Simulation summary

1. CsSO3F in P21/c, (010) surface, ending in half a plane of O over S, Cs, OF, OF, Cs, S and 4 O: r2SCAN position of filled surface states above the valence band edge 0.54 eV, scalar surface stress ½ Tr f (positive if tensile) 0.2 N/m
2. AgAlO2 in Pna21, (100) surface, ending in O over AgAl: r2SCAN position of filled surface states above the valence band edge 0.69 eV, scalar surface stress ½ Tr f (positive if tensile) 0.1 N/m